Calculated properties

NiCu2 (Immm), (010) surface, 7.0 Å film by EAM (force field) => surface energy per unit area 2.46 J/m²
AsBiMn2 (P-6m2), (11-20)-oriented surface, 5.7 Å film by MACE-MPA-0 (machine-learned potential) => surface energy per unit area 0.84 J/m²